First-principles data

When CsCaBrCl2 in P4/mmm is calculated with LDA (remark: doubtful: the cell and its end members may not have kept one structure), the mixing energy relative to CsCaBr3 and CsCaCl3 in the Pm-3m structure is 4.239 meV per atom.